First-principles data

Q: What does PET-OMAD-S (machine-learned potential) give for Nb$_3$CN$_2$ (space group Amm2, No. 38)?
A: The energy of formation is -0.9 eV/atom.